Computed values

At the HSE level, Cs2SiTe3 [C2/m] shows a calculated band gap Eg of 1.84 eV. According to r²SCAN, NiRhSb3Te [P2_1] has a calculated band gap Eg of 0.00 eV. According to r2SCAN+rVV10, Li3TeI [P-3m1] has a calculated band gap Eg of 2.63 eV. According to HSE, calcite lutetium borate has a calculated band gap Eg of 6.95 eV.